Simulation summary

1. InBN2 (P-4m2), +0.75% biaxial strain in the (110) plane: PET-MAD-S 1.6 (machine-learned potential) direction-averaged lattice contribution to the thermal conductivity at room temperature 28.40 W m-1 K-1, in-plane (⊥ c) lattice thermal conductivity at room temperature 29.62 W m-1 K-1, lattice thermal conductivity in the c direction at room temperature 25.96 W m-1 K-1, isotopically pure lattice thermal conductivity κ_pure at room temperature, averaged over x, y and z 28.57 W m-1 K-1
2. Y2CN2O2 (P-3m1): PET-OMAD-S (machine-learned potential) direction-averaged lattice contribution to the thermal conductivity at room temperature 8.401 W m-1 K-1, in-plane (⊥ c) lattice thermal conductivity at room temperature 9.729 W m-1 K-1, lattice thermal conductivity in the c direction at room temperature 5.746 W m-1 K-1, isotopically pure lattice thermal conductivity κ_pure at room temperature, averaged over x, y and z 8.405 W m-1 K-1